First-principles data

Task: estimate the r2SCAN with HSE06 band edges result for Ba on In's site in ZnInGaO4 (space group R3m) (remark: further charges may be stable).
Answer: ε(-/0) − E_v 0.73 eV and E_c − ε(-/0) 2.28 eV

Task: estimate the r2SCAN with HSE06 band edges result for a Hg vacancy defect (v_Hg) in magnesium mercury oxide MgHgO₂ (space group R3̄m).
Answer: ε(+/2+) − E_v 0.35 eV, E_c − ε(+/2+) 2.87 eV, ε(0/+) − E_v 1.81 eV, E_c − ε(0/+) 1.41 eV, ε(-/0) − E_v 2.42 eV and E_c − ε(-/0) 0.79 eV

Task: estimate the HSE06 hybrid DFT result for N substituting for O (N_O) in α-Y₂TiO₅ (site 4c at 0.27 0.25 0.38) (remark: further charges may be stable).
Answer: ε(-/0) − E_v 2.04 eV and E_c − ε(-/0) 3.15 eV

Task: estimate the r2SCAN with HSE06 band edges result for Mn substituting for Sn (Mn_Sn) in As1 P1 Sn1 Zn1 (space group I2₁2₁2₁) (remark: further charges may be stable).
Answer: ε(-/0) − E_v 0.25 eV, E_c − ε(-/0) 0.89 eV, ε(2-/-) − E_v 0.62 eV and E_c − ε(2-/-) 0.52 eV

Q: What does r2SCAN with HSE06 band edges give for an O vacancy defect (v_O) in Ge1 O8 Ti3 (space group C222) (site 4h at 0 0.3 0.5) (remark: further charges may be stable)?
A: The ε(0/2+) − E_v is 3.73 eV and the E_c − ε(0/2+) is 0.24 eV.

Q: What does HSE06 hybrid DFT give for an Al vacancy defect (v_Al) in aluminum nitride (AlN)?
A: The ε(3-/2-) − E_v is 2.80 eV and the E_c − ε(3-/2-) is 2.80 eV.

Q: What does HSE06 hybrid DFT give for a Zn antisite on the In site (Zn_In) in As3 Ge1 In1 Zn1 (space group Cm)?
A: The ε(-/0) − E_v is 0.05 eV and the E_c − ε(-/0) is 0.26 eV.

Task: estimate the DD-RSH-CAM result for N substituting for C (N_C) in aluminum tetraoxycarbide (Al₄CO₄) (space group Cmc2₁) (remark: further charges may be stable).
Answer: ε(0/+) − E_v 5.89 eV, E_c − ε(0/+) 0.83 eV, ε(-/0) − E_v 6.55 eV and E_c − ε(-/0) 0.17 eV